Relaxed structures from a DFT study of RuCp2 adsorbed on amorphous HfO2 with 6.7 F per nm²

They can include metastable forms and reference structures, such as a clean host or a free molecule. Learned potentials proposed many of the starting structures, and made any amorphous part.

A slab (C10F8H16Hf28O55Ru), relaxed in r2SCAN+rVV10 with the first 49 atoms held:
118
Lattice="11.0452 0 0 -0.3012 10.8186 0 0 0 34" pbc="T T F"
H 3.936 6.808 5
O 4.146 7.473 5.655
H 0.503 1.544 6.021
H 2.618 3.776 6.006
O 1.034 0.885 6.479
O 1.971 3.436 6.627
H 6.892 8.544 6.691
O 1.544 9.102 6.869
O 9.528 8.735 7.066
Hf 3.057 7.979 7.209
H 4.377 10.627 7.22
O 2.018 6.307 7.3
O 4.565 9.685 7.311
O 6.901 8.257 7.61
Hf -0.088 9.996 7.559
O 10.165 4.413 7.75
Hf 2.333 1.742 7.914
O 4.261 1.958 7.916
Hf 1.026 4.792 7.981
H 6.879 6.044 7.958
O 9.872 0.572 8.287
O 6.962 5.309 8.578
O 7.571 2.533 8.751
Hf 8.725 8.243 8.782
O 1.72 0.124 8.932
Hf 5.617 9.168 9.042
O 1.548 3.061 9.13
Hf 8.717 4.309 9.109
O 3.958 7.954 9.117
Hf 5.618 2.347 9.356
O 9.403 6.454 9.389
O 10.53 9.066 9.431
O 5.564 0.263 9.567
Hf 8.797 1.012 9.78
O 7.66 9.826 9.836
O 0.983 5.385 9.872
O 5.046 4.194 9.951
O 6.887 7.56 9.973
O 9.74 2.813 10.215
Hf 6.206 5.764 10.69
O 1.466 8.172 10.661
Hf 0.733 10.249 10.7
Hf -0.152 6.857 10.828
Hf 0.517 3.438 10.92
O 7.726 4.499 10.956
O 4.279 2.079 11.061
O 6.846 1.814 11.203
Hf 3.387 7.977 11.179
O 5.192 9.052 11.168
O 9.953 0.183 11.251
O 0.981 1.496 11.352
O 4.178 6.146 11.361
O 10.296 5.043 11.61
O 2.766 10.182 11.576
Hf 5.178 0.323 11.656
Hf 4.034 3.96 11.813
O 9.396 8.117 11.812
Hf 7.375 8.718 11.772
O 2.048 4.107 12.187
O 6.849 6.836 12.388
Hf 7.384 3.188 12.593
O 6.689 10.456 12.623
O 5.776 4.409 12.653
O 0.409 9.883 12.727
O 0.402 6.853 12.934
Hf 10.72 1.053 12.98
O -0.045 3.139 13.237
O 2.972 8.09 13.242
O 8.79 1.784 13.319
O 4.396 0.168 13.525
O 3.794 2.754 13.544
Hf 10.306 5.12 13.596
O 8.32 4.712 13.747
Hf 2.213 10.109 13.743
Hf 10.107 8.594 13.755
O 7.87 8.604 13.922
O 1.514 1.176 14.031
O 6.417 1.967 14.024
Hf 1.914 3.299 14.119
Hf 7.491 6.568 14.237
Hf 7.785 0.316 14.295
O 9.493 10.498 14.29
O 3.318 5.173 14.398
Hf 1.904 6.857 14.409
O 9.486 6.792 14.625
O 0.857 5.018 14.842
F 5.494 7.123 14.809
Hf 4.613 1.602 14.928
O 0.937 8.601 14.877
H 8.294 2.717 15.445
F 3.016 10.817 15.635
F 6.15 0.178 15.652
Hf 4.635 5.499 15.796
H 10.902 1.977 15.864
F 2.845 2.618 15.873
F 5.183 3.504 15.85
F 6.776 5.505 15.902
F 3.17 7.055 16.07
H 7.627 9.223 16.063
C 8.782 2.553 16.392
C 10.169 2.257 16.607
H 10.251 9.258 16.78
C 8.028 9.577 17.002
C 9.402 9.521 17.396
Ru 8.986 0.752 17.657
C 8.181 2.801 17.661
F 4.26 5.312 17.652
H 7.15 3.076 17.824
C 10.421 2.341 18.006
C 7.248 9.983 18.131
H 6.178 10.107 18.142
H 0.328 2.171 18.483
C 9.193 2.672 18.656
C 9.467 9.883 18.773
C 8.141 10.168 19.225
H 10.368 9.948 19.363
H 9.055 2.798 19.718
H 7.866 10.483 20.22

A slab (C10F8H16Hf28O55Ru), relaxed in r2SCAN+rVV10 with the first 49 atoms held:
118
Lattice="11.0452 0 0 -0.3012 10.8186 0 0 0 34" pbc="T T F"
H 3.936 6.808 5
O 4.146 7.473 5.655
H 0.503 1.544 6.021
H 2.618 3.776 6.006
O 1.034 0.885 6.479
O 1.971 3.436 6.627
H 6.892 8.544 6.691
O 1.544 9.102 6.869
O 9.528 8.735 7.066
Hf 3.057 7.979 7.209
H 4.377 10.627 7.22
O 2.018 6.307 7.3
O 4.565 9.685 7.311
O 6.901 8.257 7.61
Hf -0.088 9.996 7.559
O 10.165 4.413 7.75
Hf 2.333 1.742 7.914
O 4.261 1.958 7.916
Hf 1.026 4.792 7.981
H 6.879 6.044 7.958
O 9.872 0.572 8.287
O 6.962 5.309 8.578
O 7.571 2.533 8.751
Hf 8.725 8.243 8.782
O 1.72 0.124 8.932
Hf 5.617 9.168 9.042
O 1.548 3.061 9.13
Hf 8.717 4.309 9.109
O 3.958 7.954 9.117
Hf 5.618 2.347 9.356
O 9.403 6.454 9.389
O 10.53 9.066 9.431
O 5.564 0.263 9.567
Hf 8.797 1.012 9.78
O 7.66 9.826 9.836
O 0.983 5.385 9.872
O 5.046 4.194 9.951
O 6.887 7.56 9.973
O 9.74 2.813 10.215
Hf 6.206 5.764 10.69
O 1.466 8.172 10.661
Hf 0.733 10.249 10.7
Hf -0.152 6.857 10.828
Hf 0.517 3.438 10.92
O 7.726 4.499 10.956
O 4.279 2.079 11.061
O 6.846 1.814 11.203
Hf 3.387 7.977 11.179
O 5.192 9.052 11.168
O 9.952 0.186 11.258
O 0.981 1.494 11.353
O 4.178 6.145 11.359
O 10.297 5.043 11.612
O 2.766 10.185 11.58
Hf 5.176 0.326 11.653
Hf 4.036 3.96 11.814
O 9.396 8.114 11.82
Hf 7.381 8.713 11.762
O 2.051 4.101 12.188
O 6.845 6.842 12.388
Hf 7.387 3.191 12.6
O 6.703 10.46 12.576
O 5.774 4.407 12.656
O 0.409 9.881 12.728
O 0.397 6.851 12.936
Hf 10.731 1.056 12.992
O -0.037 3.139 13.229
O 2.976 8.084 13.237
O 8.8 1.792 13.315
O 4.422 0.132 13.536
O 3.794 2.734 13.54
Hf 10.301 5.113 13.599
O 8.309 4.737 13.731
Hf 2.218 10.1 13.743
Hf 10.113 8.592 13.765
O 7.865 8.622 13.938
O 1.532 1.169 14.026
O 6.405 1.94 13.99
Hf 1.913 3.289 14.118
Hf 7.792 0.307 14.236
Hf 7.487 6.588 14.239
O 9.496 10.493 14.301
O 3.323 5.159 14.385
Hf 1.907 6.851 14.402
O 9.488 6.794 14.64
O 0.865 5.024 14.836
F 5.48 7.109 14.79
Hf 4.621 1.589 14.914
O 0.949 8.599 14.871
F 3.333 0.001 15.639
F 6.266 0.171 15.682
F 5.213 3.5 15.818
Hf 4.635 5.485 15.784
F 2.876 2.624 15.872
F 6.785 5.53 15.918
F 3.17 7.039 16.064
H 9.523 4.484 16.388
H 7.368 2.892 16.491
C 9.541 3.409 16.5
C 8.391 2.564 16.582
C 10.71 2.597 16.667
H 0.685 2.947 16.72
C 8.86 1.215 16.795
C 10.294 1.245 16.854
H 8.238 0.353 17.006
H 10.946 0.395 16.977
F 4.237 5.273 17.632
Ru 9.481 2.468 18.456
H 9.567 5.013 19.877
H 7.29 3.575 20.044
C 9.498 3.95 20.049
C 8.293 3.188 20.137
C 10.601 3.057 20.224
H 0.6 3.328 20.205
C 10.077 1.742 20.422
C 8.652 1.824 20.367
H 7.964 1 20.478
H 10.656 0.846 20.583
